DFT results

ωB97X-D3(BJ) predicts that the transition state of the gas-phase reaction HfCp2Cl2 + cyclo[OSiH2OSiH2] → Hf(OSiH2OSiH2(cyclo[CHCHCHCHCH]))CpCl2 (singlet path; second reactant: a molecular model of a siloxane ring of two Si; surface modeled: silica) has a breaking Hf–C bond length of 2.49 Å, a Mayer bond order of the breaking Hf–C bond of 0.78, a breaking Si–O bond length of 1.89 Å, a Mayer bond order of the breaking Si–O bond of 0.58, an incipient Hf–O bond distance of 2.11 Å and a BO_Mayer(Hf–O) of the forming bond of 0.59.